Calculations on the Zn–vacancy pair (ZnPt–VPt) in Pt (most stable configuration on the diffusion path) with GGA-PBEsol (remark: a rival form or path lies close; this method missed its lab check) yield a lowest eigenvalue of the elastic dipole tensor (positive for lattice expansion) of -15.5 eV, an intermediate eigenvalue of the elastic dipole tensor (positive for lattice expansion) of -15.3 eV and a maximum eigenvalue of the elastic dipole tensor Pij (positive = expansive) of -15.3 eV.